{"compound": "BaNd2NiO5", "space_group": "Immm", "method": "r²SCAN+U", "per-atom electron population of the occupied Ba(5p) states": 5.9, "barycentre of the filled part of the Ba 5p band referenced to the valence band edge Ev [eV]": -11.85, "per-atom electron population of the occupied Nd(5d) states": 1.3, "barycentre of the filled part of the Nd 5d band referenced to the valence band edge Ev [eV]": -2.76, "per-atom electron population of the occupied Ni(3d) states": 8.2, "barycentre of the filled part of the Ni 3d band referenced to the valence band edge Ev [eV]": -2.83}
{"compound": "Sc4RhPd2", "space_group": "R-3m", "method": "r2SCAN", "per-atom electron population of the occupied Sc(3d) states": 1.7, "centroid of the occupied Sc 3d PDOS (EF = 0) [eV]": -2.17, "per-atom electron population of the occupied Rh(4d) states": 8.4, "centroid of the occupied Rh 4d PDOS (EF = 0) [eV]": -2.80, "per-atom electron population of the occupied Pd(4d) states": 9.2, "centroid of the occupied Pd 4d PDOS (EF = 0) [eV]": -4.02}
{"compound": "Ca4GeP4", "space_group": "P4_2/nmc", "method": "r2SCAN", "per-atom electron population of the occupied Ge(4s) states": 1.2, "barycentre of the filled part of the Ge 4s band referenced to the valence band edge Ev [eV]": -10.19, "per-atom electron population of the occupied Ge(4p) states": 2.6, "per-atom electron population of the occupied P(3p) states": 4.6, "barycentre of the filled part of the P 3p band referenced to the valence band edge Ev [eV]": -1.75}
{"compound": "thallium tetrafluoroaluminate (TlAlF4)", "space_group": "P4/mmm", "method": "r2SCAN", "per-atom electron population of the occupied F(2p) states": 5.7, "barycentre of the filled part of the F 2p band referenced to the valence band edge Ev [eV]": -3.11}
{"compound": "TiNbMoGa", "space_group": "P4mm", "method": "r2SCAN", "per-atom electron population of the occupied Ti(3d) states": 2.8, "centroid of the occupied Ti 3d PDOS (EF = 0) [eV]": -1.78, "per-atom electron population of the occupied Nb(4d) states": 4.2, "centroid of the occupied Nb 4d PDOS (EF = 0) [eV]": -2.21, "per-atom electron population of the occupied Mo(4d) states": 5.3, "centroid of the occupied Mo 4d PDOS (EF = 0) [eV]": -2.09}
{"compound": "C13H15IO4", "space_group": "P1", "method": "r²SCAN+rVV10", "per-atom electron population of the occupied I(5p) states": 5.0, "barycentre of the filled part of the I 5p band referenced to the valence band edge Ev [eV]": -1.17}
{"compound": "Ni14AlGe", "space_group": "P4/mmm", "method": "r2SCAN", "per-atom electron population of the occupied Ni(3d) states": 8.8, "centroid of the occupied Ni 3d PDOS (EF = 0) [eV]": -2.29, "per-atom electron population of the occupied Al(3p) states": 2.5, "centroid of the occupied Al 3p PDOS (EF = 0) [eV]": -4.42, "per-atom electron population of the occupied Ge(4s) states": 1.5, "centroid of the occupied Ge 4s PDOS (EF = 0) [eV]": -10.03}
{"compound": "ErPtAl", "space_group": "Pnma", "method": "r2SCAN", "per-atom electron population of the occupied Er(5d) states": 2.1, "centroid of the occupied Er 5d PDOS (EF = 0) [eV]": -2.99, "per-atom electron population of the occupied Pt(5d) states": 9.0, "centroid of the occupied Pt 5d PDOS (EF = 0) [eV]": -4.11, "per-atom electron population of the occupied Al(3p) states": 2.3, "centroid of the occupied Al 3p PDOS (EF = 0) [eV]": -3.28}